DFT results

| formula | symmetry | system | theory | molybdenum Bader net charge at a total defect charge of +3 [e] | molybdenum Bader net charge at a total defect charge of +2 [e] | molybdenum Bader net charge at a total defect charge of +1 [e] | molybdenum Bader net charge at a total defect charge of 0 [e] |
|---|---|---|---|---|---|---|---|
| ordered Ga0.25Al0.75P | P-43m | Mo_i, atomically ordered alloy | r2SCAN | 0.80 | 0.53 | 0.22 | -0.05 |